Computed values

| compound | space group | system | method | largest displacement of a host atom [Å] |
|---|---|---|---|---|
| MoHfLi2O6 | R3, rhombohedral | neutral interstitial fluorine atom (F_i), 40 atoms/cell | DFT (PBEsol) | 1.672 |
| β-Ga2Se3 | Cc | neutral Ga interstitial, 30-atom cell | DFT (r2SCAN) | 1.029 |
| Sn3La5 | P63/mcm, hexagonal | neutral interstitial hydrogen atom (H_i), 32 atoms/cell | DFT (r2SCAN) | 0.015 |
| 3R-gallium selenide | - | neutral interstitial lithium atom (Li_i), 28 atoms/cell | PBE+D3(BJ) | 0.175 |